We ran LDA on MnCoPtAl (#216) and found that its calculated band gap Eg is 0.00 eV.

We ran HSE on GaGe2Sb (#122) and found that its electronic DOS in a window of about ±0.4 eV centered on the Fermi energy is 0.020 states/eV per atom.

When an IrIn3(001) slab (#63) (8.7 Å film) is calculated with optPBE-vdW (remark: doubtful: it includes the strain energy of another functional's geometry), the surface energy γ is 0.76 J m⁻².

We ran r²SCAN on PtPd3 (I4/mmm) and found that its lattice parameter a is 3.921 Å and its c-axis length is 7.790 Å.

When HfNbCSn (#164) is calculated with AM05, the electronic DOS in a window of about ±0.4 eV centered on the Fermi energy is 0.392 states/eV per atom.

We ran r²SCAN on the (010) surface of Sc3Ta2NbC6 (C2/m) (9.5 Å film) and found that its electronic DOS in a window of about ±0.2 eV centered on the Fermi energy is 0.168 states/eV per atom.

We ran DD-r²SCANH on Sn substituting for As in BaZrAs2O8 (P-3) (1 in 6) and found that its calculated energy separation between the highest filled and lowest empty states is 5.138 eV, its net spin magnetic moment per cell is 1 μ_B and its largest on-site spin moment is 0.849 μ_B.

We ran GGA-PBEsol on Sr4HfTiO8 (#65) (remark: doubtful) and found that its electron band mass is 0.63 mₑ.

We ran BLYP on H replacing N in MAX-phase Ti2AlN (1 in 8) and found that its electronic DOS in a window of about ±0.4 eV centered on the Fermi energy is 0.537 states/eV per atom.

We ran GGA-PBEsol on NbPd (C2/m) and found that its electronic DOS in a window of about ±0.2 eV centered on the Fermi energy is 0.850 states/eV per atom, its mean carrier speed at the Fermi energy is 3.898 10⁵ m/s, its modulus of rigidity (Hill average) is 53.18 GPa, its Hill Young's modulus EH is 146.7 GPa, its νH is 0.379 and its longitudinal wave velocity of the polycrystalline aggregate is 5.138 km s⁻¹.

We ran r²SCAN on NiCr2TiO6 (#146) and found that its lattice parameter a is 4.988 Å and its c-axis length is 13.67 Å.

When a (100) thin film of BaSr8Ca4 (about 7 Å thick (on the ordered crystal's own axes), with Na for the outermost Ca) is calculated with HISS, the E_vac − EF is 2.56 eV.

When a Pt4Pd5Zn4(110) slab (#87) (6.8 Å film) is calculated with HSE, the E_vac − EF is 4.91 eV.

We ran GGA-PBEsol on a Sc2FeAg(110) slab (#123) (6.6 Å film) (remark: doubtful) and found that its E_vac − EF is 3.89 eV.

When Ag replacing Au in Sr2CoAuN (#123) (1 in 6) is calculated with LDA, the electronic DOS in a window of about ±0.4 eV centered on the Fermi energy is 0.460 states/eV per atom.

When neutral Sc on the Zr site in ScZrTaO6 (#102) (36-atom cell, from the pure elements) is calculated with SevenNet-0 (machine-learned potential), the defect formation enthalpy ΔHf is 1.26 eV.

We ran HSE on Hf2SiGe (P4/mmm) and found that its electronic DOS in a window of about ±0.4 eV centered on the Fermi energy is 0.171 states/eV per atom and its mixing enthalpy with respect to Fm-3m HfSi and Fm-3m HfGe is 2.434 meV atom⁻¹.

When a neutral native Rh interstitial in Y6RhTe2 (#157) (27-atom cell) is calculated with r²SCAN+SOC, the electronic DOS in a window of about ±0.4 eV centered on the Fermi energy is 0.866 states/eV per atom.

We ran GGA-PBEsol on a BaCdO2(001) slab (#62) (17.9 Å film) and found that its surface energy γ is 0.86 J m⁻².

We ran r²SCAN on a neutral As vacancy (next to 4 Mg) in CsMg2Cd2As3 (P4mm) (32-atom cell) and found that its average outward displacement of the defect's nearest neighbors is 0.003 Å and its maximum displacement of a host atom from its unrelaxed position is 0.110 Å.

We ran r²SCAN+SOC on Mo replacing Zr (3-fold site) in Zr3GeN2 (#194) (1 in 18) (remark: doubtful: it includes the strain energy of another functional's geometry) and found that its substitutional energy is 2.14 eV.

When Mg7In2Ga (#156) is calculated with HSE, the electronic DOS in a window of about ±0.4 eV centered on the Fermi energy is 0.320 states/eV per atom.

We ran r²SCAN on vanadium replacing Cd in cinnabar-type cadmium(II) telluride (#152) (1 in 12) and found that its substitutional energy is 0.48 eV.

We ran r²SCAN+D3(BJ)+SOC on Zr substituting for Hf (14-fold site) in Hf4O (Pm-3m) (1 in 32) and found that its electronic DOS in a window of about ±0.4 eV centered on the Fermi energy is 0.675 states/eV per atom.

We ran r²SCAN on Ce2Si7 (#65) and found that its formation energy from the elements is -0.30 eV/atom.

We ran MACE-MPA-0 (machine-learned potential) on Sc2MnRh3 (#65) and found that its modulus of rigidity (Hill average) is 70.19 GPa, its Hill Young's modulus EH is 181.8 GPa, its νH is 0.295, its longitudinal wave velocity of the polycrystalline aggregate is 5.495 km s⁻¹, its aggregate shear-wave velocity VS is 2.962 km s⁻¹ and its θD from elastic constants is 393.2 K.

When CsAg2Br2Cl (#40) is calculated with r²SCAN, the formation energy from the elements is -1.11 eV/atom.

When La2Ni3Pd2Au2 (#42) is calculated with HSE, the formation energy from the elements is -0.56 eV/atom.

We ran HSE12 on a ScAgCuIn(110) slab (#216) (6.9 Å film) (remark: doubtful: it includes the strain energy of another functional's geometry) and found that its surface energy γ is 1.27 J m⁻².

We ran SevenNet-l3i5 (machine-learned potential) on Hf3Co2NiSi3 (#156) and found that its elastic stiffness c44 is 53.39 GPa, its νH is 0.396, its longitudinal wave velocity of the polycrystalline aggregate is 4.599 km s⁻¹, its aggregate shear-wave velocity VS is 1.907 km s⁻¹ and its θD from elastic constants is 252.7 K.

We ran HSE on a neutral missing Ca atom (11-fold site) in Ca2PtGe2 (#12) (30-atom cell, from the pure elements) (remark: doubtful: it includes the strain energy of another functional's geometry) and found that its defect formation enthalpy ΔHf is 3.30 eV.

We ran MVS on a (001) thin film of Sr3AgIn (about 11 Å thick ({110} on the underlying tetragonal axes), with Tl for the outermost In) (remark: doubtful) and found that its electronic DOS in a window of about ±0.2 eV centered on the Fermi energy is 0.786 states/eV per atom.